DFT results

* elemental silicon (Si) (C2/m, no. 12), (001)-oriented surface, 4.7 Å film with H-terminated surfaces: PET-OMAD-S (machine-learned potential) E_surf with the bulk solid and H2 molecules as reference states 0.015 J/m^2
* 4H-carborundum(10-10) slab (P6_3mc, no. 186), 8.0 Å film with H-terminated surfaces: DFT (LDA) (remark: doubtful: it includes the strain energy of another functional's geometry) E_surf with the bulk solid and H2 molecules as reference states -0.150 J/m^2
* diamond-cubic germanium(111) slab, 16.3 Å film with H-terminated surfaces: PBE+D3 E_surf with the bulk solid and H2 molecules as reference states 0.415 J/m^2
* zinc-blende SiGe (F-43m), (110) surface, 15.7 Å film, hydrogen-capped: DFT-PBEsol E_surf with the bulk solid and H2 molecules as reference states 0.245 J/m^2